Calculated properties

Formula & Space group & Theory & B$_0$ [GPa] \\
\hline
In2GaSb2As & Imm2 & DFT (r2SCAN) & 51 \\